Simulation summary

Q: What does r2SCAN meta-GGA give for a Ga atom (bonded to 4 O and 1 H; to 5 O without the defect; 1.97 Å from the defect) at an O vacancy holding two H (charge 0; as two H on metals; the missing O was bonded to 4 Ga; nearest metals Ga at 1.8 Å, Ga at 2.1 Å, Ga at 2.2 Å, Ga at 2.3 Å and Ga at 3.2 Å) in amorphous Ga2O3 (remark: such values missed their lab check; a learned potential made the glass)?
A: The ⁷¹Ga QCC (C_Q) is 15.1 MHz and the quadrupolar asymmetry parameter ηQ is 0.35.

Task: estimate the HSE06 on r2SCAN geometries result for a Ga atom (bonded to 4 O; 3.54 Å from the defect) at interstitial H (charge -1; as H on metal; nearest metals Ga at 1.5 Å, Ga at 3.0 Å, In at 3.0 Å, Ga at 3.1 Å and Ga at 3.2 Å) in In-Ga-O in the amorphous phase (In:Ga at. ratio 3:1) (remark: such values missed their lab check; a learned potential made the glass; usually not the lowest form at this charge).
Answer: ⁷¹Ga QCC (C_Q) 15.7 MHz

Q: What does LAK on r2SCAN geometries give for a Ga atom (bonded to 4 O; 3.48 Å from the defect) at interstitial H (charge +1; as a hydroxyl; nearest metals Ga at 2.3 Å, Zn at 2.5 Å, Zn at 2.7 Å, In at 2.8 Å and In at 3.5 Å) in amorphous InGaZnO4 (cooled at 270 K/ps) (remark: such values missed their lab check; a learned potential made the glass; includes a lasting rearrangement of the glass)?
A: The ⁷¹Ga QCC (C_Q) is -16.1 MHz.

Task: estimate the r2SCAN meta-GGA result for a Ga atom (with a share of the trapped electrons; neighbours O at 1.87, 1.95 and 2.02 Å; nearest metal Ga at 2.56 Å; 1.48 Å from the defect) at an O vacancy (charge 0; the missing O was bonded to 3 Ga; nearest metals Ga at 1.5 Å, Ga at 1.6 Å, Ga at 2.3 Å, In at 3.1 Å and Ga at 3.4 Å) in In-Ga-O in the amorphous phase (In:Ga at. ratio 1:5) (remark: such values missed their lab check; a learned potential made the glass; the sign means little, as η is near 1).
Answer: ⁷¹Ga QCC (C_Q) 21.6 MHz and quadrupolar asymmetry parameter ηQ 0.90

Q: What does LAK on r2SCAN geometries give for a Ga atom (bonded to 5 O; to 4 O without the defect; 3.51 Å from the defect) at an O vacancy (charge +2; the missing O was bonded to 3 Ga; nearest metals Ga at 1.7 Å, Ga at 1.9 Å, Zn at 3.1 Å, Zn at 3.3 Å and Ga at 3.4 Å) in amorphous phase of In-Ga-Zn-O with 1:3:2 cation stoichiometry (remark: such values missed their lab check; a learned potential made the glass; includes a lasting rearrangement of the glass)?
A: The ⁷¹Ga QCC (C_Q) is -12.0 MHz.

Task: estimate the LAK on r2SCAN geometries result for a Ga atom (bonded to 4 O; 3.27 Å from the defect) at an O vacancy holding two H (charge +2; as one H on metal and a hydroxyl; the missing O was bonded to 1 Ga and 2 Zn; nearest metals Ga at 1.8 Å, Zn at 1.9 Å, Zn at 2.9 Å, Ga at 3.3 Å and Zn at 3.4 Å) in amorphous phase of In-Ga-Zn-O with 1:1:4 cation stoichiometry (remark: such values missed their lab check; a learned potential made the glass).
Answer: ⁷¹Ga QCC (C_Q) -8.6 MHz

Q: What does r2SCAN meta-GGA give for a Ga atom (bonded to 4 O at 1.79 to 1.90 Å) in amorphous In-Ga-Zn oxide (In:Ga:Zn = 2:1:1) (defect-free, quenched sample 5) (remark: such values missed their lab check; a learned potential made the glass)?
A: The ⁷¹Ga QCC (C_Q) is 16.4 MHz and the quadrupolar asymmetry parameter ηQ is 0.42.

Q: What does r2SCAN with semicore states give for a Ga atom (bonded to 4 O at 1.79 to 1.87 Å) in amorphous In-Ga-Zn oxide (In:Ga:Zn = 1:3:6) (defect-free, quenched sample 2) (remark: such values missed their lab check; a learned potential made the glass)?
A: The ⁷¹Ga QCC (C_Q) is -19.1 MHz.

Q: What does HSE06 on r2SCAN geometries give for a Ga atom (neighbours O at 1.82, 1.84, 1.90 and 1.91 Å; nearest metal In at 3.17 Å; 2.36 Å from the defect) at interstitial H (charge +1; as a hydroxyl; nearest metals Ga at 2.4 Å, In at 2.7 Å, Ga at 3.0 Å, Ga at 3.0 Å and In at 3.1 Å) in In-Ga-O in the amorphous phase (In:Ga at. ratio 1:1) (remark: such values missed their lab check; a learned potential made the glass)?
A: The ⁷¹Ga QCC (C_Q) is -25.1 MHz and the quadrupolar asymmetry parameter ηQ is 0.17.

Q: What does r2SCAN meta-GGA give for a Ga atom (bonded to 5 O; 3.00 Å from the defect) at interstitial H (charge -1; as a hydroxyl; nearest metals Zn at 2.4 Å, Ga at 2.5 Å, In at 2.7 Å, In at 2.7 Å and In at 2.7 Å) in amorphous In-Ga-Zn oxide (In:Ga:Zn = 2:1:3) (remark: such values missed their lab check; a learned potential made the glass; metals trap two of the electrons, and in HSE06 such forms are almost never as stable as charge +1; includes a lasting rearrangement of the glass)?
A: The ⁷¹Ga QCC (C_Q) is -15.3 MHz and the quadrupolar asymmetry parameter ηQ is 0.50.

Task: estimate the LAK on r2SCAN geometries result for a Ga atom (bonded to 5 O; 2.59 Å from the defect) at an O vacancy holding two H (charge +2; as one H on metal and a hydroxyl; the missing O was bonded to 2 Ga and 2 Zn; nearest metals Ga at 1.8 Å, Zn at 2.2 Å, Ga at 2.3 Å, Zn at 2.5 Å and Ga at 3.2 Å) in Ga-Zn-O in the amorphous phase (Ga:Zn at. ratio 5:1) (remark: such values missed their lab check; a learned potential made the glass).
Answer: ⁷¹Ga QCC (C_Q) 8.4 MHz

Q: What does HSE06 on r2SCAN geometries give for a Ga atom (bonded to 5 O; 3.97 Å from the defect) at an O vacancy holding two H (charge 0; as two H on metals; the missing O was bonded to 1 In and 2 Ga; nearest metals Ga at 1.8 Å, In at 2.1 Å, Ga at 2.5 Å, Zn at 3.3 Å and Ga at 3.4 Å) in amorphous In-Ga-Zn oxide (In:Ga:Zn = 2:3:1) (remark: such values missed their lab check; a learned potential made the glass)?
A: The ⁷¹Ga QCC (C_Q) is 16.0 MHz.

Q: What does r2SCAN meta-GGA give for a Ga atom (neighbours O at 1.84, 1.85 and 1.88 Å; H at 1.56 Å; nearest metal Ga at 3.09 Å; 1.56 Å from the defect) at an O vacancy holding one H (charge -1; as H on metal; the missing O was bonded to 1 In, 1 Ga and 1 Zn; nearest metals Ga at 1.7 Å, In at 2.1 Å, Zn at 2.5 Å, Ga at 2.9 Å and Ga at 3.1 Å) in amorphous phase of In-Ga-Zn-O with 1:2:1 cation stoichiometry (remark: such values missed their lab check; a learned potential made the glass; it may ionize in a larger cell; metals trap two of the electrons, and in HSE06 such forms are almost never as stable as charge +1)?
A: The ⁷¹Ga QCC (C_Q) is 15.6 MHz and the quadrupolar asymmetry parameter ηQ is 0.63.

Q: What does HSE06 on r2SCAN geometries give for a Ga atom (bonded to 4 O; 3.36 Å from the defect) at interstitial H (charge -1; as H on metal; nearest metals Zn at 1.5 Å, Zn at 1.9 Å, Zn at 2.3 Å, In at 2.7 Å and Zn at 3.3 Å) in amorphous phase of In-Ga-Zn-O with 2:1:2 cation stoichiometry (remark: such values missed their lab check; a learned potential made the glass; usually not the lowest form at this charge; includes a lasting rearrangement of the glass; the sign means little, as η is near 1)?
A: The ⁷¹Ga QCC (C_Q) is -9.0 MHz.

Q: What does LAK on r2SCAN geometries give for a Ga atom (bonded to 4 O at 1.83 to 1.85 Å) in In-Ga-O in the amorphous phase (In:Ga at. ratio 2:1) (no defects, quench #1) (remark: such values missed their lab check; a learned potential made the glass)?
A: The ⁷¹Ga QCC (C_Q) is -9.2 MHz.

Q: What does r2SCAN meta-GGA give for a Ga atom (neighbours O at 1.78, 1.84 and 1.91 Å; H at 1.67 Å; nearest metal Zn at 2.90 Å; 1.67 Å from the defect) at an O vacancy holding one H (charge -1; as H on metal; the missing O was bonded to 2 Ga and 2 Zn; nearest metals Zn at 1.9 Å, Ga at 2.1 Å, Ga at 2.1 Å, Zn at 2.2 Å and Zn at 3.2 Å) in amorphous Ga-Zn oxide (Ga:Zn = 1:1) (remark: such values missed their lab check; a learned potential made the glass; metals trap two of the electrons, and in HSE06 such forms are almost never as stable as charge +1; the sign means little, as η is near 1)?
A: The ⁷¹Ga QCC (C_Q) is 21.8 MHz and the quadrupolar asymmetry parameter ηQ is 0.99.